Simulation summary

* Ag (metallic silver) (Fm3̄m), suspended 0.87 nm diameter [100]-oriented nanowire, 14 atoms per unit cell, T = 300 K, transport along the wire axis: PBEsol on rescaled r2SCAN geometries (remark: not checked against measurements) ballistic conductance G_b with E_F shifted by -0.2 eV 4.17 G₀, ballistic conductance G_b with E_F shifted by -0.1 eV 5.45 G₀, ballistic conductance G_b with E_F shifted by +0.1 eV 7.88 G₀, ballistic conductance G_b with E_F shifted by +0.2 eV 7.50 G₀
* lone yttrium adatom on suspended monolayer 1H-MoS₂ with one oxygen dopant replacing an S atom of the upper face: r2SCAN+rVV10 (remark: not checked against measurements) penetration barrier from above, relative to the landing site 4.93 eV, out-of-plane diffusion barrier across the sheet from the bottom side, from the landing site 3.62 eV